DFT results

Pd3Sn contact to AlGaN2(10-10) / r2SCAN with HSE06 band edges (remark: this method failed its lab check) / electron barrier 2.25 eV / hole barrier 1.93 eV
YCo2 contact to ZnO(0001) / r2SCAN with HSE06 band edges (remark: this method failed its lab check) / electron barrier 0.12 eV / hole barrier 2.38 eV
TiFe2Ga contact to AlSb(110) / r2SCAN with HSE06 band edges (remark: this method failed its lab check) / electron barrier 0.88 eV / hole barrier 0.69 eV
NbSb2(001) on a SrTiO3(100) substrate / r2SCAN+rVV10 with HSE06 band edges (remark: this method failed a lab check: a barrier's change between two metals on one substrate) / electron barrier 0.18 eV / hole barrier 3.15 eV